DFT results

When tetragonal W$_5$Si$_2$ (space group #123) is calculated with DFT-r2SCAN, the theoretical density is 15.59 g/cm3, the energy relative to competing phases is 13 meV per atom, the cohesive energy (E$_{coh}$) is 7.15 eV per atom and the density of states at the Fermi energy is 0.32 per eV per atom.
We ran DFT-r2SCAN on rhombohedral Zr$_2$SrN$_2$S$_2$ (space group #166) and found that its theoretical density is 4.93 g/cm3, its energy relative to competing phases is 111 meV per atom and its cohesive energy (E$_{coh}$) is 6.10 eV per atom.
We ran r2SCAN+U+rVV10 on hexagonal MnTl$_3$O$_4$ (space group #173) and found that its theoretical density is 7.93 g/cm3.
We ran r2SCAN+rVV10 on ZnTi$_2$GeS$_6$ (space group No. 6) and found that its theoretical density is 3.53 g/cm3, its energy relative to competing phases is 24 meV per atom, its cohesive energy (E$_{coh}$) is 4.55 eV per atom and its density of states at the Fermi energy is 0.11 per eV per atom.
When monoclinic AlZr$_6$Ge (space group #12) is calculated with DFT-r2SCAN, the theoretical density is 6.34 g/cm3, the energy relative to competing phases is 65 meV per atom, the cohesive energy (E$_{coh}$) is 5.59 eV per atom and the density of states at the Fermi energy is 0.64 per eV per atom.
We ran DFT-r2SCAN on orthorhombic RuBa$_3$O$_5$ (space group #58) (non-spin-polarized) and found that its theoretical density is 6.65 g/cm3, its cohesive energy (E$_{coh}$) is 5.34 eV per atom and its density of states at the Fermi energy is 0.388 per eV per atom.
We ran r2SCAN+U on monoclinic NiLiO$_2$ (space group #12) and found that its theoretical density is 4.94 g/cm3, its energy relative to competing phases is 37 meV per atom and its density of states at the Fermi energy is 0.08 per eV per atom. In experiments on NiLiO2 (R-3m), the density is 4.78 g/cm³.
When orthorhombic Ti$_2$ZnBaN$_4$ (space group #40) is calculated with DFT-r2SCAN, the theoretical density is 4.41 g/cm3.